DFT results

crystal	case	method	r(Pd–O_lig) [Å]	Pd–O distance to the hydroxido ligand [Å]	shortest palladium–water bond length [Å]	d_max(Pd–OH2) [Å]
neutral complex [Pd(NO3)(OH)(H2O)2] in water	square planar, singlet, ligand bound by 1 O; ligand, in any protonation state: nitrate	B3LYP-D4/C-PCM with no outer waters	2.040	1.955	2.076	2.105